First-principles data

formula & space group & method & magnetic moment [μ_B/atom] \\
\hline
rhombohedral KTl₃CrF₅ & R32 & r²SCAN+U & 0.00 \\
triclinic C₅H₇S₂Br & P1̄ & r²SCAN+D4 & 0.00 \\